[r²SCAN] Sc4Pt3Ga in R-3m: wavelength (dip in reflectance) = 440 nm, reflectance (dip in reflectance) = 28 %